When the recoil ejection of SiF from the surface of (111) face of silicon with every top atom singly terminated by hydrogen and a subsequent HF loading of 0.9 nm⁻² (single trajectory, recoil energy 9.024 eV, whole SiF group kicked along the outward surface normal, 3 Si–Si bonds to the surface, group's Si atom 1.63 Å below the topmost atom, 1.15 nm² cell, 0 K) is calculated with r²SCAN molecular dynamics, the sum of the sphere-projected local magnetic moments on the SiF at 8.76 fs is 0.00 μB, the sum of the sphere-projected local magnetic moments on the SiF at 17.76 fs is 0.00 μB, the sum of the sphere-projected local magnetic moments on the SiF at 29.76 fs is 0.00 μB, the sum of the sphere-projected local magnetic moments on the SiF at 43.26 fs is 0.00 μB, the sum of the sphere-projected local magnetic moments on the SiF at 62.76 fs is 0.22 μB and the sum of the sphere-projected local magnetic moments on the SiF at 88.26 fs is 0.21 μB.